Calculated properties

With DFT-PBE, we obtain for 2H-SiC a lowest optical phonon at the zone centre (negative if imaginary) of 257.1 cm⁻¹.
Calculations on GeSiO4 (P2) with DFT-r2SCAN yield a lowest optical phonon at the zone centre (negative if imaginary) of 65.19 cm⁻¹, a mean electronic relative permittivity of 2.637 and a long-wavelength refractive index (mean over directions) of 1.624.
Calculations on KLaZr2O6 (P4/mmm) with DFT-PBE yield a lowest optical phonon at the zone centre (negative if imaginary) of -86.57 cm⁻¹, a mean electronic relative permittivity of 4.743, a long-wavelength refractive index (mean over directions) of 2.178 and a birefringence (extraordinary less ordinary index) of -0.025.
Calculations on RhPd (P4/mmm) (-3.6% uniaxial strain along [110], other dimensions held) with MACE-MPA-0 (machine-learned potential) yield a lowest optical phonon at the zone centre (negative if imaginary) of 141.6 cm⁻¹.
With bond-order (force field), we obtain for Cd3SeTe2 (P3m1) (under uniaxial strain of -3.6% in the [0001] direction, other dimensions fixed) a lowest optical phonon at the zone centre (negative if imaginary) of 40.19 cm⁻¹.
With Stillinger-Weber (force field), we obtain for Cd4Hg2SSe5 (P3m1) a lowest optical phonon at the zone centre (negative if imaginary) of 29.85 cm⁻¹.
With MACE-MPA-0 (machine-learned potential), we obtain for FeAl2B6 (C2/m) a lowest optical phonon at the zone centre (negative if imaginary) of -74.21 cm⁻¹.
With SevenNet-0 (machine-learned potential), we obtain for Mg2SnGeO6 (R3) (external pressure of 8 GPa) a lowest optical phonon at the zone centre (negative if imaginary) of 167.3 cm⁻¹.
With DFT-PBEsol, we obtain for Lu2O3 (P-3m1) a lowest optical phonon at the zone centre (negative if imaginary) of 106.2 cm⁻¹ and a mean electronic relative permittivity of 4.375. In the lab, Lu2O3 (Ia-3) shows an electronic permittivity of 4.
Calculations on Pb3C2Ge (P3m1) with PET-MAD-S 1.6 (machine-learned potential) yield a lowest optical phonon at the zone centre (negative if imaginary) of 33.36 cm⁻¹.
Calculations on Co2Ni3Al5 (Cmmm) with PET-OMat-S (machine-learned potential) yield a lowest optical phonon at the zone centre (negative if imaginary) of 53.19 cm⁻¹.
With CHGNet 0.3.0 (machine-learned potential), we obtain for a sheet of Al2SeS a lowest optical phonon at the zone centre (negative if imaginary) of -35.03 cm⁻¹.
Calculations on HfS2 (P-3m1) (in the HfSe2 lattice) with optB88-vdW yield a lowest optical phonon at the zone centre (negative if imaginary) of 125.5 cm⁻¹.
With PET-OMAD-S+D3(BJ) (machine-learned potential), we obtain for In2SeS (R3m) a lowest optical phonon at the zone centre (negative if imaginary) of 39.95 cm⁻¹.
With PET-MAD-S 1.6 (machine-learned potential), we obtain for W4Mo3 (Fmm2) a lowest optical phonon at the zone centre (negative if imaginary) of 52.49 cm⁻¹.
Calculations on Al2AsSb (P3m1) with DFT-PBEsol yield a lowest optical phonon at the zone centre (negative if imaginary) of 52.58 cm⁻¹.
Calculations on InGaAlSb3 (Imm2) (-0.5% axial strain in the [001] direction) with PET-MAD-S 1.6 (machine-learned potential) yield a lowest optical phonon at the zone centre (negative if imaginary) of 47.04 cm⁻¹.
Calculations on ZnHgS2 (P4/mmm) with DFT-PBE yield a lowest optical phonon at the zone centre (negative if imaginary) of -99.02 cm⁻¹.
Calculations on Sr3TiO5 (I4/mcm) with rigid-ion Morse (force field) yield a lowest optical phonon at the zone centre (negative if imaginary) of -62.02 cm⁻¹.
Calculations on Sc2ZnSn (P4/mmm) with DFT-PBEsol yield a lowest optical phonon at the zone centre (negative if imaginary) of 109.4 cm⁻¹.
With DFT-PBEsol, we obtain for SnTiO4 (I41/amd) a lowest optical phonon at the zone centre (negative if imaginary) of -107.7 cm⁻¹ and a mean electronic relative permittivity of 5.010.
With MACE-MPA-0 (machine-learned potential), we obtain for AlNbO4 (Pnc2) (-1.5% isotropic strain within the (100) plane) a lowest optical phonon at the zone centre (negative if imaginary) of 135.7 cm⁻¹.
Calculations on Al3In (Pm-3m) (+0.75% isotropic strain within the (111) plane) with MACE-MPA-0 (machine-learned potential) yield a lowest optical phonon at the zone centre (negative if imaginary) of 93.53 cm⁻¹.
Calculations on TaWSi4 (Cmmm) (under uniaxial strain of -2.25% in the [001] direction, other dimensions fixed) with DFT-r2SCAN yield a lowest optical phonon at the zone centre (negative if imaginary) of 151.8 cm⁻¹.
Calculations on WVO4 (Cmmm) with PET-OMat-S (machine-learned potential) (remark: doubtful: it relaxed to a cell whose proportions differ from the given one's by over 8%) yield a lowest optical phonon at the zone centre (negative if imaginary) of 153.4 cm⁻¹.
With rigid-ion Morse (force field), we obtain for LiScO2 (P41212) a lowest optical phonon at the zone centre (negative if imaginary) of 45.83 cm⁻¹.
Calculations on Ge3Si5 (Amm2) with DFT (LDA) yield a lowest optical phonon at the zone centre (negative if imaginary) of 78.61 cm⁻¹.
With SevenNet-l3i5 (machine-learned potential), we obtain for a sheet of LiAlCl4 (on the lattice of LiGaCl4) a lowest optical phonon at the zone centre (negative if imaginary) of 104.1 cm⁻¹.
Calculations on K2S3 (Cmc21) (+1.5% isotropic strain within the (001) plane) with DFT-PBEsol yield a lowest optical phonon at the zone centre (negative if imaginary) of 62.57 cm⁻¹.
With DFT (LDA), we obtain for In2TeSe (R3m) a lowest optical phonon at the zone centre (negative if imaginary) of 36.47 cm⁻¹.
With SevenNet-l3i5 (machine-learned potential), we obtain for AuReO4 (I41/a) a lowest optical phonon at the zone centre (negative if imaginary) of -32.80 cm⁻¹.
With PET-MAD-S 1.6 (machine-learned potential), we obtain for YSc3Al2N6 (Cm) a lowest optical phonon at the zone centre (negative if imaginary) of 105.7 cm⁻¹.